Calculated properties

When WMoCo6 (space group P-6m2) is calculated with GGA-PBE, the density of states N(E) averaged over approximately E_F ± 0.2 eV is 0.713 states/eV per atom, the spin polarization near the Fermi level is -15.46 % and the maximum local spin moment is 0.384 μB. We ran LDA on SiPt (space group I-4m2, tetragonal) (keeping the SiSn lattice) and found that its density of states N(E) averaged over approximately E_F ± 0.2 eV is 0.624 states/eV per atom and its Fermi-surface average of v_F is 6.198 10⁵ m/s.